DFT results

M23C6-type Cr21Mo2C6 by r²SCAN (remark: the magnetic order is undecided) → largest atomic moment 2.29 μB, magnetisation 0.05 T, size of the spin polarisation at Fermi level 1 %, lead of parallel spins over the best other order -10 meV per magnetic atom
AlSm4S2 [#63] by r2SCAN+rVV10 (remark: 4f moments left out; the magnetic order is undecided) → largest atomic moment 0.08 μB, magnetisation 0.05 T, size of the spin polarisation at Fermi level 12 %
AlCo4Mn3 (104) surface [#139] by r²SCAN → work function 4.26 eV
SnP2Se6 [#146] by r2SCAN+rVV10 → density 4.64 g/cm³, energy above competing phases -49 meV/atom, cohesive energy 3.21 eV/atom
SrAsF5 [#57] by r²SCAN → bulk modulus 41 GPa
sodium hexafluoroaluminate (Na3AlF6) [#71] by AFQMC on cohesion (against r2SCAN) → correction by AFQMC to the cohesive energy 0.03 eV per atom
C15b Ni5Zr by r²SCAN → magnetic moment 0.26 μB per atom
Hf3C2Sb [#194] by r²SCAN → volume 15.7 Å³ per atom
AgTi4C3 [#194] by r²SCAN → formation energy -0.78 eV per atom
GaTi2C MAX phase by r2SCAN+DMFT at 600 K with a fixed double counting, paramagnetic → paramagnet's gap by DMFT 0.0 eV, mass enhancement by DMFT 1.12, electronic heat capacity coefficient γ by DMFT, per formula unit 3.0 mJ/(mol K²), largest instantaneous local moment along one axis by DMFT 1.53 μB, paramagnet's largest lasting local moment along one axis by DMFT 0.06 μB
beta-silver metavanadate (60-1) surface [#8] by r²SCAN → surface energy 0.47 J/m²
Hf2Ge [#140] by r²SCAN → bulk modulus 142 GPa
ScPbNaO4 [#26] by r²SCAN → formation energy -2.21 eV per atom
MnNi18O20 [#139] by r2SCAN+U → density 6.52 g/cm³, energy above competing phases 6 meV/atom
Nb3H2 [#12] by r²SCAN → magnetic moment 0.00 μB per atom
MgAgAs-type SnAuSc by r²SCAN → relative energy of the ZrBeSi-type form 226 meV per atom
CoFe6Ge [#166] by r2SCAN with spin-orbit coupling, self-consistent → self-consistent anisotropy constant K in r2SCAN 0.83 MJ/m³, self-consistent anisotropy energy per magnetic atom in r2SCAN 0.070 meV
Nb3S4 (10-10) surface [#176] by r²SCAN → surface energy 0.80 J/m²
La2BaS4 [#122] by HSE06 → formation energy -2.40 eV per atom
MgBa2F6 [#139] by r²SCAN → volume 14.8 Å³ per atom
Ru2BaO6 [#162] by r²SCAN → formation energy -1.68 eV per atom
HfGa2MgN4 [#121] by DD-r2SCANH with spin-orbit coupling → calculated band gap 3.93 eV
ScRuSi [P-62m], (10-10) surface by r²SCAN → surface energy 2.32 J/m²
SrK2F4 [#55] by the RPA on formation and cohesion (on r2SCAN's orbitals) → formation energy by the RPA -3.42 eV per atom